Simulation summary

## monoclinic HgSn₂Pb₃Se₆ in #12
r2SCAN results
B0: 40 GPa

## orthorhombic Al₂Rh₃Pt₃ in #47
PBEsol results
B0: 250 GPa

## Heusler AlCu₂Ti
HSE06 results
B0: 141 GPa

## tetragonal Hg₂PdTa in #123
PET-OMat-S (machine-learned potential) results
B0: 127 GPa

## orthorhombic ordered CaZn₂Al₀.₅Ga₁.₅ in #21
PET-OMat-S (machine-learned potential) results
B0: 54 GPa

## cubic SnAg₄Eu in #216
PET-OMat-S (machine-learned potential) results
B0: 62 GPa

## orthorhombic PbMgKCs in #38
PET-OMAD-S (machine-learned potential) results
B0: 10 GPa

## cubic ordered Hf₀.₅Ti₀.₅Ir₃ in #225
SevenNet-0 (machine-learned potential) results
B0: 280 GPa

## rhombohedral InCo₂Fe₂ in #166
r2SCAN results
B0: 152 GPa

## tetragonal Nb₂CuSb₃ in #115
HSE12 results
B0: 137 GPa

## tetragonal MnTe in #87
SevenNet-l3i5 (machine-learned potential) results
remark: doubtful: the cell is unstable against strain in DFT
B0: 26 GPa
expt.: MnTe (P63/mmc): bulk modulus = 54 GPa

## tetragonal Pt₃Nb in #139
MACE-MPA-0 (machine-learned potential) results
B0: 274 GPa

## cubic ordered W₀.₀₆₂₅Mo₀.₉₃₇₅ in #221
PBEsol results
B0: 284 GPa

## tetragonal AuPtK₅O₂ in #123
GAM results
B0: 21 GPa

## trigonal ZnHg₅S₄Te₂ in #156
PET-MAD-S 1.6+D3(BJ) (machine-learned potential) results
B0: 52 GPa

## TiSn2NbSe8 in P3m1
r2SCAN+D3(BJ) results
B0: 36 GPa

## Al2PAs in R-3m
GFN1-xTB (tight binding) results
B0: 54 GPa

## Tl2MnSiTe4 in I-42m
r2SCAN results
B0: 24 GPa

## monoclinic ordered Sn₀.₅Ge₀.₅Si₂N₄ in #6
PET-MAD-S 1.6+D3(BJ) (machine-learned potential) results
B0: 186 GPa

## rhombohedral KB₂AsO₆ in #148, in the unit cell of KB₂SbO₆
HSE06 results
B0: 47 GPa

## tetragonal Rb₂GeH₅F in #107, in the unit cell of Rb₂SiH₅F
HSE06 results
B0: 19 GPa

## cubic Pt₇W in #225
PBEsol results
B0: 301 GPa

## rhombohedral As₂SeTe₂ in #166
rVV10 results
B0: 38 GPa

## trigonal BiInRbH in #156
r2SCAN results
B0: 21 GPa

## L12 Pd₃Ti
HISS results
B0: 203 GPa

## Ag2CuAl in P4/mmm, on the lattice of Ni2CuAl
EAM (force field) results
remark: doubtful: it relaxed to a cell whose proportions differ from the given one's by over 8%
B0: 232 GPa

## orthorhombic Mo₆Ti in #69
PBEsol results
B0: 250 GPa

## tetragonal Cd₂Pt₃Fe in #123
PBEsol results
B0: 182 GPa

## monoclinic C₆F₄Cl₂ in #14
PET-MAD-S 1.6+D3(BJ) (machine-learned potential) results
B0: 9 GPa

## Cr3Pd in Pm-3n, on the lattice of V3Pd
r2SCAN results
B0: 152 GPa

## Pt7Al in Fm-3m
EAM (force field) results
B0: 264 GPa

## cubic ZnCa₂Ge in #225
AM05 results
B0: 43 GPa